Calculations on the ionizing collision of an electron with a free BH3(OH2) molecule producing BH2(OH2) + H⁺ + 2e with r2SCAN-D4//ωB97X-D3(BJ) (remark: not checked against measurements) yield a 0 K thermochemical limit for the reaction of 17.77 eV.